Simulation summary

We ran r2SCAN+rVV10 with HSE06 band edges on hexagonal WSe₂(0001)/tetragonal Si₃Ge(110) [diamond structure (100)] and found that its VBO (WSe₂ − Si₃Ge) is -0.46 eV and its CBO (WSe₂ − Si₃Ge) is 0.13 eV.

We ran r2SCAN+rVV10 on P42/nmc HfO2(001) on Fm-3m Cu(100) (remark: an idealized interface; this method failed its lab check) and found that its ion-clamped inverse interfacial capacitance Ci⁻¹ is 0.6 m²/F and its clamped-ion EOT penalty is 0.2 Å.

We ran r2SCAN with HSE06 band edges on amorphous HfO₂ covered by ReTi (remark: a learned potential made the glass; doubtful) and found that its hole injection barrier is 4.202 eV.

When the C40-structured TaSi₂(10−11)/Au(001) interface is calculated with r2SCAN+rVV10, the ideal work of separation is 2.88 J/m², the work of adhesion (limited to the metal's work of cohesion) is 2.79 J/m², the contact angle (CA) is 0 degrees and the interface spacing is 1.49 Å.

When monolayer PbI2 on Co(0001) is calculated with r2SCAN+rVV10 (remark: the sheet didn't stay whole), the unrelaxed work of separation W_sep is 1.123 J/m², the interface distance d is 2.506 Å, the contact work function is 4.916 eV and the vacuum-level shift ΔE_vac upon sheet adsorption is -0.397 eV.

We ran r2SCAN+rVV10 with HSE06 band edges on the SiO₂(0001) (quartz type)/Co(0001) interface and found that its electron injection barrier is 3.07 eV.

We ran r2SCAN with HSE06 band edges on Mg₂La on top of Si(100) (remark: this method failed its lab check) and found that its electron injection barrier is 0.21 eV and its hole injection barrier is 0.91 eV.

When the junction between AlN and AlGaN (25% Al) on a (0001) GaN substrate is calculated with HSE06+SOC, the CBO (Al₀.₂₅Ga₀.₇₅N − AlN) is -1.093 eV, the theoretical band gap of AlN is 5.080 eV and the theoretical band gap of Al₀.₂₅Ga₀.₇₅N is 3.683 eV.

When a MoSi₂N₄/HfNI heterobilayer is calculated with HSE06 with r2SCAN's spin-orbit shift, the theoretical band gap of HfNI is 1.367 eV and the theoretical band gap of MoSi₂N₄ is 2.396 eV.

When Ccce AuSn4(010) on I4/mmm Na4OI2(001) is calculated with r2SCAN+rVV10 (remark: this method failed a lab check: work of separation), the ideal work of separation is 0.29 J/m².

When the monoclinic Pd₇Se₂(100)/antifluorite Li₂O(111) interface is calculated with r2SCAN+rVV10, the minimum interfacial distance is 2.23 Å and the interface dipole barrier is 1.88 eV.

We ran r2SCAN+rVV10 on Os(0001) on CaTiO3(001) (orthorhombic perovskite structure) and found that its interface spacing is 1.69 Å.

We ran r2SCAN+rVV10 on a MoTeS/ZrSSe heterobilayer and found that its interface binding energy is 15.69 meV/Å², its interlayer separation is 3.347 Å and its interfacial dipole step ΔV is -0.006 eV.

We ran HSE06+SOC on the junction between Zn₀.₂₅Mg₀.₇₅S₀.₅₆₂₅Se₀.₄₃₇₅ and ZnSe on a (001) ZnSe substrate and found that its CBO (ZnSe − Zn₀.₂₅Mg₀.₇₅S₀.₅₆₂₅Se₀.₄₃₇₅) is -0.312 eV, its VBO (Zn₀.₂₅Mg₀.₇₅S₀.₅₆₂₅Se₀.₄₃₇₅ − ZnSe) is -0.907 eV, its theoretical band gap of Zn₀.₂₅Mg₀.₇₅S₀.₅₆₂₅Se₀.₄₃₇₅ is 3.542 eV and its theoretical band gap of ZnSe is 2.323 eV.

We ran r2SCAN on Pd2Ga on SiGe(110) and found that its specific interface energy γi is 0.40 J/m².

We ran r2SCAN on Al substituting for Ge or Si at the C49-TiSi₂(010)/Si₀.₅Ge₀.₅(001) interface (areal density 1.62 × 10¹⁴ cm⁻²) (remark: a nearly equal site gives another shift; an idealized interface; this method failed its lab check) and found that its segregation energy E_seg from the Si₀.₅Ge₀.₅ interior is -0.90 eV, its energy change on moving the dopant from bulk C49-TiSi₂ to the interface is -0.26 eV and its difference in impurity formation energy, bulk C49-TiSi₂ minus bulk Si₀.₅Ge₀.₅ is -0.64 eV.